Q: What does GGA-PBEsol give for VNbO₅ [Cm] (+1.6% biaxial strain in the (001) plane) (remark: doubtful)?
A: The lowest ω_opt(Γ) (< 0 if imaginary) is -35.52 cm-1.